Crystal; Space group; System; Theory; Remark; Result
AlFeRuTi; F-43m; -; AM05+SOC; -; "average DOS within approximately ±0.2 eV of the Fermi level 0.918 states/eV per atom; maximum atom-resolved spin moment 0.813 Bohr magnetons; maximum absolute site-resolved orbital moment m_orb 0.052 Bohr magnetons"
Y2Fe2CGe2; C2/m; -; MACE-MPA-0 (machine-learned potential); -; "Voigt–Reuss–Hill shear modulus 57.04 GPa; Hill-averaged Young's modulus 144.9 GPa; isotropic Poisson ratio (VRH) 0.270; longitudinal sound velocity v_l (polycrystalline) 5.263 km/s; polycrystalline shear wave velocity 2.954 km/s; Θ_D (elastic) 386.7 K"
Ge2NiPd2Si; P-4m2; -; RPA@r2SCAN; -; E_form -0.22 eV per atom
Ag3Cu2Sc6Zn; I4mm; -; SevenNet-l3i5 (machine-learned potential); -; "elastic tensor component C44 28.52 GPa; isotropic Poisson ratio (VRH) 0.360; longitudinal sound velocity v_l (polycrystalline) 4.364 km/s; polycrystalline shear wave velocity 2.038 km/s; Θ_D (elastic) 255.4 K"
germanium carbide (GeC); P3m1; -; rev-vdW-DF2; -; computed bandgap 0.00 eV
GaMnRh2; P4/mmm; -; PBEsol; doubtful; mean Fermi velocity ⟨v_F⟩ 2.879 10⁵ m/s
W3MoN4; Fdd2; -; PET-OMAD-S (machine-learned potential); -; "Voigt–Reuss–Hill shear modulus 115.8 GPa; Hill-averaged Young's modulus 313.0 GPa; Γ-point frequency of the computational cell's topmost phonon branch 532.6 cm⁻¹; relative energy E_rel (reference: Imm2 ordering) 1.177 meV per atom; isotropic Poisson ratio (VRH) 0.351; longitudinal sound velocity v_l (polycrystalline) 5.891 km/s"
AlCu14Mn; P4/mmm; -; r2SCAN; -; magnetization M 0.28 μB per atom
Pb3TaHf2O9; P-3m1; -; MVS; -; average DOS within approximately ±0.4 eV of the Fermi level 0.305 states/eV per atom
Br4HgLi2; Aem2; -; LDA; doubtful: it includes the strain energy of another functional's geometry; relative energy E_rel (reference: I-42m ordering) 17.90 meV per atom
CsTlTaCl6; P3m1; +3% biaxial strain in the (0001) plane; TPSS; -; average DOS within approximately ±0.2 eV of the Fermi level 1.185 states/eV per atom
NaAlAs; C2/m; -; HSE06; -; computed smallest valence-to-conduction band gap at the same k-point 1.719 eV
CoMnS2; P-4m2; -; rev-vdW-DF2; -; "average DOS within approximately ±0.2 eV of the Fermi level 0.693 states/eV per atom; mean Fermi velocity ⟨v_F⟩ 2.134 10⁵ m/s"
Cu2I4Zn; Fmm2; -; r2SCAN-L; -; electron effective mass m* 0.28 m₀
lanthanum scandate (LaScO3); P2/c; -; HSE06; -; electron effective mass m* 1.20 m₀
Ti5Al2C3; R-3m; -; LDA; -; computed bandgap 0.00 eV